First-principles data

According to DFT-LDA, the point defect Sb_Si (site 1 of 4) in TiPt2PdSi4 [No. 6] (25% Sb doping) has a density of states within about 0.4 eV of the Fermi level of 0.555 states/eV per atom. According to rev-vdW-DF2, the point defect Cr_Pt in 1T-platinum(IV) selenide (+1.5% (0001) epitaxial strain, dopant fraction 1/9) has a density of states within about 0.4 eV of the Fermi level of 0.258 states/eV per atom, a spin polarisation near the Fermi level of 4.73 %, a net spin moment of the cell of 2.891 μB and a largest spin moment on one atom of 2.768 μB. At the DFT (PBE) level, Hf3ZrAl4N8 [No. 164] shows a density of states within about 0.4 eV of the Fermi level of 0.231 states/eV per atom and an energy of mixing from ZrAlN2 and HfAlN2 in the P-3m1 structure of -1.558 meV/atom. At the DFT-LDA level, Li2Mg [I4/mmm] shows a density of states within about 0.4 eV of the Fermi level of 0.472 states/eV per atom. According to DFT-LDA, a vanadium atom occupying a Ti lattice site (next to 4 C and 2 N) in Ti4C3N [No. 221] (substitution level 1/16) has a density of states within about 0.4 eV of the Fermi level of 0.274 states/eV per atom. At the DFT (PBE) level, Ti4HgPbC2 [No. 187] shows a density of states within about 0.4 eV of the Fermi level of 0.510 states/eV per atom. According to r2SCAN meta-GGA, Hf3CN2 [No. 182] has a density of states within about 0.4 eV of the Fermi level of 0.251 states/eV per atom. According to DFT (PBEsol), a neutral Zn-on-Ni antisite in beta1-NiZn [P4/mmm] (32-atom cell) has a density of states within about 0.4 eV of the Fermi level of 0.381 states/eV per atom. According to DFT (PBEsol), a neutral W-on-Mo antisite in WMo2Pt6 [C2/m] (27-atom cell) has a density of states within about 0.4 eV of the Fermi level of 0.545 states/eV per atom. According to RPBE, a neutral C interstitial in Ge7C [P-43m] (32-atom cell) has a density of states within about 0.4 eV of the Fermi level of 0.208 states/eV per atom. At the PW91 level, SrCo2P2 [No. 139] shows a density of states within about 0.4 eV of the Fermi level of 0.681 states/eV per atom, a spin polarisation near the Fermi level of 19.20 % and a largest spin moment on one atom of 0.355 μB. At the rev-vdW-DF2 level, Ta2W4CN5 [No. 8] shows a density of states within about 0.4 eV of the Fermi level of 0.399 states/eV per atom and an energy of mixing from TaW2N3 and TaW2C3 in the Amm2 structure of -37.47 meV/atom. According to DFT (PBE), NbSi5C3Ge3 [No. 156] has a density of states within about 0.4 eV of the Fermi level of 0.289 states/eV per atom. At the DFT (PBE) level, the point defect S_i^{0} in Li2CuS2 [No. 25] (cell size N_atoms = 30) shows a density of states within about 0.4 eV of the Fermi level of 0.502 states/eV per atom. According to DFT (PBEsol), Ti2PdNiSi4 [No. 6] has a density of states within about 0.4 eV of the Fermi level of 0.423 states/eV per atom. At the LAK level, Si5C3 [No. 6] shows a density of states within about 0.4 eV of the Fermi level of 0.111 states/eV per atom. At the r2SCAN meta-GGA level, Ta2NbC3 [No. 164] shows a density of states within about 0.4 eV of the Fermi level of 0.308 states/eV per atom. According to PW91, N substituting for O (next to 1 Cu) in Sr2CuO4 [I4/mmm] (1 in 20) has a density of states within about 0.4 eV of the Fermi level of 0.487 states/eV per atom. According to DFT (PBE), beta-MgPd3 [No. 221] has a density of states within about 0.4 eV of the Fermi level of 0.843 states/eV per atom. According to WC, PtAgIrAu3 [No. 99] has a density of states within about 0.4 eV of the Fermi level of 0.697 states/eV per atom. At the DFT (PBE) level, TaMo [Pm-3m] shows a density of states within about 0.4 eV of the Fermi level of 0.677 states/eV per atom, a Drude plasma energy (mean over directions) of 8.158 eV and a resistivity times mean free path, ρλ (mean over directions) of 6.666 10⁻¹⁶ Ω m². At the WC level, MnP-type platinum monogermanide shows a density of states within about 0.4 eV of the Fermi level of 0.289 states/eV per atom. According to DFT-LDA, the point defect Ta_Mo (site 1 of 2) in Nb2W3Mo2 [No. 42] (25% Ta doping) has a density of states within about 0.4 eV of the Fermi level of 0.596 states/eV per atom. At the WC level, Sn6Ge3Pb2Si [C2] shows a density of states within about 0.4 eV of the Fermi level of 0.150 states/eV per atom. At the r2SCAN meta-GGA level, a neutral Hf vacancy in HfNb2TiSi4 [R3m] (32-atom cell) shows a density of states within about 0.4 eV of the Fermi level of 0.531 states/eV per atom. At the DFT (PBEsol) level, Ga2Al2NSb3 [P-4m2] shows a density of states within about 0.4 eV of the Fermi level of 0.198 states/eV per atom. At the r2SCAN meta-GGA level, the point defect As_S (next to 3 Ta) in TaMoS4 [No. 187] (biaxial ε_∥ = -1.2% on (0001), 6.25% As) shows a density of states within about 0.4 eV of the Fermi level of 0.342 states/eV per atom. According to DFT (PBEsol), the point defect B_i^{0} in TaSiAs [No. 129] (+1% biaxial strain in the (001) plane, 24-atom supercell) has a density of states within about 0.4 eV of the Fermi level of 0.247 states/eV per atom. At the DFT (PBE) level, the point defect H_i^{0} in HfZrN2 [No. 187] (cell size N_atoms = 36) shows a density of states within about 0.4 eV of the Fermi level of 0.229 states/eV per atom. At the vdW-DF-cx level, Bi substituting for Sb (5-fold site) in SrCu2Sb2 [P4/nmm] (25% Bi) shows a density of states within about 0.4 eV of the Fermi level of 0.296 states/eV per atom. According to DFT (PBEsol), FeCo3Pd2 [No. 156] has a density of states within about 0.4 eV of the Fermi level of 1.057 states/eV per atom, a spin polarisation near the Fermi level of -46.17 % and a largest spin moment on one atom of 2.834 μB. At the DFT (PBE) level, NaGa4 [No. 139] shows a density of states within about 0.4 eV of the Fermi level of 0.231 states/eV per atom.